DFT results

Nb₂Mo₃ (I4/mmm, No. 139)
functional: HSE06 hybrid DFT
E_form: -0.15 eV atom⁻¹

HfNbGaC (P3̄m1, No. 164)
functional: HSE06 hybrid DFT
E_form: -0.76 eV atom⁻¹